DFT results

We ran hybrid DFT (HSE06) on zinc aluminum sulfide [Fd-3m, cubic] and found that its magnetic moment per atom is 0.00 Bohr magnetons per atom.
When Cu4Te5Se [Pmmn, orthorhombic] is calculated with a learned potential, on a structure that the potential relaxed and DFT didn't, the volume of the MLFF-optimized structure without DFT optimization is 23.44 Å3/atom, the MLIP formation energy (MLIP-relaxed structure, no DFT relaxation) is -0.026 eV/atom and the machine-learned force field energy above the hull of competing phases (MLFF-optimised geometry, not optimised by DFT) is 80 meV per atom.